Computed values

[DFT-PBEsol] NbCu2 (P63/mmc), neutral Cu vacancy (site 1 of 2), 36-atom cell, Cu-rich: formation enthalpy = 1.6 eV
[DFT-PBEsol] Zn2Cr3GaSe8 (R-3m), neutral V_Cr, 28-atom cell, from the pure elements (remark: not the ground state): formation enthalpy = 3.0 eV
[DFT (r2SCAN)] Ge3Si2 (I-4m2), neutral V_Ge (site 3 of 4), 30-atom cell, Ge-rich: formation enthalpy = 3.3 eV
[DFT (r2SCAN)] MnCr2GeS6 (R3), neutral H interstitial, 30-atom cell, from the pure elements: formation enthalpy = 0.4 eV
[BEEF-vdW] MgY3Ni8 (Cm), neutral V_Ni (site 2 of 4), 36-atom cell, from the pure elements (remark: doubtful: it includes the strain energy of another functional's geometry): formation enthalpy = 1.9 eV
[MACE-MPA-0 (machine-learned potential)] CsRbPdSe2 (Imm2), neutral V_Rb, 35-atom cell, from the pure elements: formation enthalpy = 1.5 eV
[MS-B86bl] Hf2AgZn2 (P4/mbm), neutral N_i, 30-atom cell, from the pure elements (remark: doubtful: it includes the strain energy of another functional's geometry): formation enthalpy = -1.6 eV
[hybrid DFT (HSE06)] Ti10AuSb5 (C2), neutral V_Sb (next to 10 Ti), 32-atom cell, from the pure elements (remark: doubtful: it includes the strain energy of another functional's geometry): formation enthalpy = 4.5 eV
[hybrid DFT (HSE06)] Ga2Al3BAs6 (Pm), neutral V_Ga (site 1 of 2), 24-atom cell, from the pure elements (remark: doubtful: it includes the strain energy of another functional's geometry): formation enthalpy = 2.9 eV
[mBEEF] Y2Sc2GaN5 (R3m), neutral N_i, 30-atom cell, from the pure elements (remark: doubtful: it includes the strain energy of another functional's geometry): formation enthalpy = 2.4 eV
[DFT-PBEsol] Ca2CuGa3Al4 (P-4m2), neutral Ga_Al (site 1 of 3), 30-atom cell, from the pure elements: formation enthalpy = 0.0 eV
[vdW-DF3-opt2] Pd2Te3Se (P21), neutral Te interstitial, 24-atom cell, from the pure elements (remark: doubtful: it includes the strain energy of another functional's geometry): formation enthalpy = 2.7 eV